DFT results

* cubic Pb2AlNbO6 (No. 225), uniaxial strain ε = +1.2% along [110]: DFT-PBEsol CBM effective mass 0.55 mₑ
* AlGaTa2O8 (Cm): DFT-r2SCAN (remark: doubtful) CBM effective mass 1.37 mₑ
* trigonal Mg6SSeTe4 (No. 156): DFT-PBEsol CBM effective mass 0.23 mₑ
* MnGeO4 (C2/m): DFT-r2SCAN (remark: doubtful) CBM effective mass 1.06 mₑ
* rhombohedral SbGaF6 (No. 148): DFT-r2SCAN (remark: doubtful) CBM effective mass 0.70 mₑ
* monoclinic C2N4O4Se3 (No. 15): HSE06+D3 CBM effective mass 2.34 mₑ
* orthorhombic InAl4P2As3 (No. 44), lattice parameters set to InGa4P2As3 values: DFT-r2SCAN CBM effective mass 0.34 mₑ
* triclinic C10H12As2O4 (No. 2): HISS+SOC CBM effective mass 1.61 mₑ
* InAl3S4 (P63mc): rev-vdW-DF2 CBM effective mass 0.56 mₑ
* monoclinic C2H5N3O3 (No. 9), at 2 gigapascals: HSE06+D3(BJ) CBM effective mass 2.05 mₑ
* monoclinic C7H8S (No. 4): r2SCAN+D3(BJ) CBM effective mass 1.37 mₑ
* CuAgSbO3 (Pc): PBEsol+U+D3(BJ) CBM effective mass 1.45 mₑ
* tetragonal Ba3CaTe4 (No. 123): DFT (LDA) (remark: doubtful) CBM effective mass 0.30 mₑ
* trigonal CsCrS2O8 (No. 147): DFT-PBEsol (remark: doubtful) CBM effective mass 6.41 mₑ
* Na2InBiI6 (R3), +0.5% biaxial strain in the (0001) plane: DFT-PBEsol (remark: doubtful) CBM effective mass 0.54 mₑ
* 9R-zinc sulphide: r2SCAN+rVV10 CBM effective mass 0.19 mₑ; vs experiment: ZnS (phase not stated): electron mass = 0.28 m_e (at Γ)
* half-Heusler NbIrGe: DFT-r2SCAN CBM effective mass 0.25 mₑ
* monoclinic MgBi2O4 (No. 12), at 3 gigapascals: DFT-PBEsol CBM effective mass 0.73 mₑ
* tetragonal Ba4SnCl10 (No. 87): DFT-PBEsol CBM effective mass 1.68 mₑ
* orthorhombic Na2SnI4 (No. 65): SCAN+rVV10 CBM effective mass 0.44 mₑ
* BaSr3Zr4O12 (Amm2): DFT-PBEsol CBM effective mass 0.64 mₑ
* triclinic C6H6N4O2 (No. 2), (001)-plane biaxial strain: +3%, cell clamped out of plane: r2SCAN+D3(BJ) (remark: doubtful) CBM effective mass 2.87 mₑ
* monoclinic Mg4CdZnS6 (No. 10), at 4 gigapascals: r2SCAN+D4 CBM effective mass 0.33 mₑ
* SrSiOSe2 (P212121): DFT-PBEsol CBM effective mass 0.37 mₑ